DFT (PBEsol) gives layered hexagonal (held flat) GaN with Zn on 25% of the cation sites and Ge on 25% of the cation sites (stress-free, one quasi-random Ga24Zn12Ge12N48 cell) (remark: not checked against measurements) an energy difference from the wurtzite phase, E − E_wurtzite of 428.7 meV per formula unit.

DFT (LDA) gives Gd-substituted Pbca Hf0.5Zr0.5O2 (antipolar orthorhombic), Gd/(all cations) = 12.5%, compensating O vacancy site fraction = 3.12% (in-plane lattice fixed to the polar phase's (111) plane at 0% biaxial strain, most stable orientation of this phase, one Hf14Zr14Gd4O62 special quasirandom structure) (remark: not checked against measurements) a total energy difference with respect to the Pca2_1 ferroelectric film of -1.4 meV per formula unit.

r²SCAN+rVV10 gives a shorted capacitor of wurtzite Al0.75Y0.25N (0001) between Hf-ended HfN(111) electrodes (8 cation planes thick, ordered alloy with zigzag chains of the rarer cation, rock-salt HfN strained to fit the film, abrupt single-domain model, at the interface that the polarization points away from) (remark: not checked against measurements) a number of contacts per unit area between film Y and electrode Hf atoms of 8.1 per nm², a d_min(Y_film–Hf_electrode) of 3.30 Å and an average Y–Hf contact length (Y in the film, Hf in the electrode) of 3.33 Å.

r²SCAN+rVV10 predicts that a surface Ru atom (bonded to H and 9 Ru; 1.2 Å below the adsorbate-free surface's top heavy atom; one of 2 alike) beside intact adsorbed ZnEt2 on O-precovered Ru(0001) (0.25 ML, hcp sites, 2×2) (surface coverage 0.57 nm⁻²) (remark: at best metastable, as a reacted form is lower) has a bonded Ru–H distance of 1.98 Å, a min. Ru-Ru bond distance of 2.57 Å and a d_max(Ru–Ru) of 2.71 Å.

PBEsol ΔSCF on r²SCAN geometries gives an N atom (bonded to 6 Ti at 2.06 to 2.16 Å; 3.0 Å from the defect's centre; 1.1 Å into the electrode from the electrode's outer plane that the polarization points towards) at Cl on O's site (1.5 Å into the orthorhombic Hf0.5Zr0.5O2 from the electrode's outer plane that the polarization points towards) in a stack of orthorhombic Hf0.5Zr0.5O2 between TiN(111) electrodes with 5.6 more O per nm² (remark: atoms' shifts narrowly missed their lab check; one small model of the interface; the oxide has a head-to-head domain wall) a N 1s XPS peak position in binding energy (EF = 0, calibrated to one measured peak) of 397.80 eV, a N 1s core-level shift relative to the mean binding energy inside the defect-free electrode of 0.56 eV, a N 1s ΔBE (initial-state part, ref. mean BE inside the electrode without the defect) of 0.43 eV and a final-state contribution to the N 1s core-level shift relative to the mean line inside the electrode without the defect of 0.13 eV.

PBEsol ΔSCF on r²SCAN+rVV10 geometries gives a C atom (bonded to 3 H and Si; one of 3 alike) of intact adsorbed SiHMe3 on clean cubic TaN(100) in a distorted geometry (surface coverage 0.65 nm⁻²) (remark: its lab check passed, but had no case like this; the thin slab distorts; the surface is metastable, as it has a lower form; the slab is probably too thin, so it may be 0.4 eV off; at best metastable, as a reacted form is lower; the hole is probably overscreened in this small cell) a C 1s core-level binding energy (CLBE, Fermi-level reference, aligned to one measured peak) of 285.35 eV.

DFT (PBEsol) predicts that the band of the bend of NH bonded to two Si (the lower in wavenumber of 2 such; 3 modes per cell) at the reacting site before the step N-H* + HfI4 → N-HfI3* + HI on β-Si3N4(0001) covered with NH2 (6.0 nm⁻²) and NH (6.0 nm⁻²) (1.5 nm² per periodic cell) (remark: such values missed their lab check in r2SCAN+rVV10) has an intensity-weighted band center in the harmonic approximation of 833 cm^-1.

ωB97M-V/SMD//B3LYP-D4 predicts that the SiF3-SiH3 + ClO⁻ reaction in water (Si–Si bond oxidation, silicon cluster model) (3 further explicit waters, etchant at 1 mol/L, a second alternative to the lowest path found, multistep oxidation) (remark: this method missed its lab check; rough, as a constrained structure stands in for a saddle; only the oxidant's O transfer was searched, and its Cl transfer may be much faster) has a Gibbs free energy barrier at 25 °C (largest rise from the reactants or any preceding minimum) of 64.2 kJ/mol.

DFT (r2SCAN) gives the Rh(111)/Si-terminated 3C-SiC(111) coincidence interface containing Sn (0.75 nm² of interface per solute atom, surface cell ratio 4:3, relative rotation 30°, residual SiC strain 0.7% / 0.7%) (remark: this method missed its lab check; an idealized interface, with no sites tried inside the SiC; the conductor would break within itself first) a ΔW_sep per solute atom (Rice-Wang), solute on the Rh fracture surface, negative for embrittlement of -1.27 eV and an areal change in interface separation energy caused by the solute, solute left on the Rh surface of -0.27 J/m2.

harmonic transition-state theory on rev-vdW-DF2 gives the reaction Mo((CH3)3CN)2Cl2* → Mo((CH3)3CN)Cl2* + (CH3)3CN* on Mo(110) precovered with 5.7 CH3 per nm² (1.75 nm² cell) (remark: this method missed its lab check on clean surfaces' barriers; the barrier may be too high, as the path starts above the reactants' lowest state; may be too fast, as any rise to the separated fragments isn't counted) a log10 of the reactive sticking coefficient at 300 °C, neglecting site blocking by the layer of 0.0.

hybrid DFT (HSE06) gives substitutional fluorine on the oxygen site (FO) in cubic scandium oxide (net magnetization 1 μB (q = 0), 0 μB (q = -1)) (remark: such values missed their lab check) an emission FWHM at 0 K for hole capture in charge state -1 of 0.56 eV.

TASK predicts that near-interfacial oxygen vacancy in the SiO2/GaN(1-100) system (in the amorphous SiO2, 0.7 Å away from interface 1) (remark: one site in one model; shallow levels aren't counted) has a q(EF = E_VBM), GaN of 1 e and a stable charge state at the CBM of GaN of 0.00 e.